Calculated properties

4H-SiC, missing Si atom complexed with N replacing C, hk configuration, C(h) and Si(k) sites, total magnetic moment 1 μ_B for q = -2 and 0 μ_B for q = -3 | r2SCAN + one-dimensional multiphonon theory with HSE06 coupling (remark: the carrier changes its orbital on the way; such values missed their lab check badly, and real capture can be far faster) | direct multiphonon capture cross-section at 300 K (electron capture at charge -2) 4.9e-20 cm²
anatase (TiO₂), N replacing O, M_tot = 2 μ_B at q = +3, M_tot = 1 μ_B at q = +2, metastable state at q = +2 | HISS + one-dimensional multiphonon theory with HSE06 coupling (remark: one charge is never the lowest (negative U); from an extrapolated curve; such values missed their lab check badly, and real capture can be far faster) | direct multiphonon capture cross-section at 300 K (electron capture at charge +3) 2.5e-14 cm²
GaN, missing N atom complexed with B replacing Ga, M_tot = 1 μ_B at q = +2, M_tot = 0 μ_B at q = +1, metastable state at q = +1 | DD-r2SCAN + one-dimensional multiphonon theory with HSE06 coupling (remark: one charge is never the lowest (negative U); such values missed their lab check badly, and real capture can be far faster) | direct multiphonon capture cross-section at 300 K (hole capture at charge +1) 1.5e-17 cm²
ordered Hf₀.₅Zr₀.₅O₂ (Pc, monoclinic), missing O atom complexed with Si replacing Hf, on the O sublattice with 2 Hf and 1 Zr neighbours, average bond length 2.11 Å, total magnetization 0 μB for q = +2 and 1 μB for q = +1 | DD-r2SCAN + one-dimensional multiphonon theory with HSE06 coupling (remark: one charge is never the lowest (negative U); from an extrapolated curve; near or past the s-wave limit, so it only shows fast capture; such values missed their lab check badly, and real capture can be far faster) | direct multiphonon capture cross-section at 300 K (electron capture at charge +2) 7e-14 cm²
β-Si₃N₄, H interstitial defect complexed with antisite Si on the N sublattice, N site in a shell of 3 Si, mean radius 1.73 Å, charge states +2 and +1 with net moments of 0 μB and 1 μB respectively, the +1 state being metastable | r2SCAN + one-dimensional multiphonon theory with HSE06 coupling (remark: one charge is never the lowest (negative U); the pair isn't bound at some charges; other routes probably dominate; depends on where the coupling is taken; such values missed their lab check badly, and real capture can be far faster) | direct multiphonon capture cross-section at 300 K (electron capture at charge +2) 6.9e-20 cm²
h-BN (P63/mmc), C on B's site, net spin 0 μB at charge +1 and 1 μB at charge 0 | r2SCAN + one-dimensional multiphonon theory with HSE06 coupling (remark: other routes probably dominate; such values missed their lab check badly, and real capture can be far faster) | direct multiphonon capture cross-section at 300 K (electron capture at charge +1) 1.1e-17 cm² | direct multiphonon capture cross-section at 300 K (hole capture at charge 0) 6.1e-24 cm²
InGaZnO4 (P2/m), Al on Ga's site next to Li on Zn's site, with its cations ordered, net spin 1 μB at charge 0 and 0 μB at charge -1 | DD-r2SCAN + one-dimensional multiphonon theory with HSE06 coupling (remark: the pair isn't bound at some charges; such values missed their lab check badly, and real capture can be far faster) | direct multiphonon capture cross-section at 300 K (electron capture at charge 0) 1.4e-21 cm²
β-Ga₂O₃, H interstitial defect complexed with Ti replacing Ga, Ga site in a shell of 6 O, mean radius 2.00 Å, charge states +2 and +1 with net moments of 0 μB and 1 μB respectively, the +1 state being metastable | HISS + one-dimensional multiphonon theory with HSE06 coupling (remark: the pair isn't bound at some charges; other routes probably dominate; such values missed their lab check badly, and real capture can be far faster) | direct multiphonon capture cross-section at 300 K (electron capture at charge +2) 2e-17 cm²
ZnO, Re replacing Zn, net spin moment: 1 μB for charge +4, 2 μB for charge +3 | r2SCAN + one-dimensional multiphonon theory with HSE06 coupling (remark: an unsure charge correction; one charge would lose its carrier to a band; from an extrapolated curve; other routes probably dominate; such values missed their lab check badly, and real capture can be far faster) | direct multiphonon capture cross-section at 300 K (electron capture at charge +4) 2.1e-18 cm²
bixbyite In₂O₃, Co replacing In, In site in a shell of 6 O, mean radius 2.18 Å, charge states +1 and 0 with net moments of 1 μB and 2 μB respectively, the 0 state being metastable | HSE06 + one-dimensional multiphonon theory (remark: a lower electronic state was found; the host also self-traps holes; such values missed their lab check badly, and real capture can be far faster) | direct multiphonon capture cross-section at 300 K (hole capture at charge 0) 1.7e-15 cm² | direct multiphonon capture cross-section at 150 K (hole capture at charge 0) 2.1e-15 cm² | direct multiphonon capture cross-section at 450 K (hole capture at charge 0) 1.5e-15 cm² | direct multiphonon capture coefficient at 300 K (hole capture at charge 0) 8.9e-09 cm³/s | activation energy of the capture cross-section near 300 K (hole capture at charge 0) -0.01 eV
monoclinic ZrO₂ (P2₁/c, monoclinic), Be replacing Zr, net spin moment: 1 μB for charge -1, 0 μB for charge -2 | HISS + one-dimensional multiphonon theory with HSE06 coupling (remark: it has rearranged away from the named sites; one charge is never the lowest (negative U); the host also self-traps holes; from an extrapolated curve; near or past the s-wave limit, so it only shows fast capture; such values missed their lab check badly, and real capture can be far faster) | direct multiphonon capture cross-section at 300 K (hole capture at charge -2) 6.5e-13 cm²
Si, Si self-interstitial complexed with Sb at a substitutional site, M_tot = 0 μ_B at q = +1, M_tot = 1 μ_B at q = 0, metastable state at q = +1 | r2SCAN + one-dimensional multiphonon theory with HSE06 coupling (remark: it has rearranged away from the named sites; one charge would lose its carrier to a band; other routes probably dominate; such values missed their lab check badly, and real capture can be far faster) | direct multiphonon capture cross-section at 300 K (hole capture at charge 0) 2.5e-20 cm²
monoclinic HfO2 (P21/c), Ca on Hf's site next to a vacancy of O, on the O site with 3 Hf neighbours at a mean 2.08 Å, net spin 0 μB at charge +2 and 1 μB at charge +1, in a metastable form at charge +2 | DD-r2SCAN + one-dimensional multiphonon theory with HSE06 coupling (remark: may be a broken-symmetry spin state; one charge is never the lowest (negative U); the host also self-traps holes; from an extrapolated curve; such values missed their lab check badly, and real capture can be far faster) | direct multiphonon capture cross-section at 300 K (hole capture at charge +1) 3.2e-17 cm²
AlN, Mo replacing Al, M_tot = 3 μ_B at q = 0, M_tot = 4 μ_B at q = -1, metastable state at q = 0 | HSE06 + one-dimensional multiphonon theory (remark: such values missed their lab check badly, and real capture can be far faster) | direct multiphonon capture cross-section at 300 K (electron capture at charge 0) 1.7e-16 cm² | direct multiphonon capture cross-section at 150 K (electron capture at charge 0) 1.8e-16 cm² | direct multiphonon capture cross-section at 450 K (electron capture at charge 0) 2.1e-16 cm² | direct multiphonon capture coefficient at 300 K (electron capture at charge 0) 3.7e-09 cm³/s | activation energy of the capture cross-section near 300 K (electron capture at charge 0) 0.01 eV
low quartz (SiO₂), H interstitial defect complexed with S replacing O, M_tot = 0 μ_B at q = +1, M_tot = 1 μ_B at q = 0, metastable state at q = 0 | r2SCAN + one-dimensional multiphonon theory with HSE06 coupling (remark: one charge is never the lowest (negative U); one vibration describes it poorly; such values missed their lab check badly, and real capture can be far faster) | direct multiphonon capture cross-section at 300 K (hole capture at charge 0) 2.1e-17 cm²
α-Al₂O₃ (R3̄c, rhombohedral), H interstitial defect complexed with C replacing O, net spin moment: 1 μB for charge 0, 0 μB for charge -1 | r2SCAN + one-dimensional multiphonon theory with HSE06 coupling (remark: other routes probably dominate; depends on where the coupling is taken; such values missed their lab check badly, and real capture can be far faster) | direct multiphonon capture cross-section at 300 K (hole capture at charge -1) 3.1e-17 cm²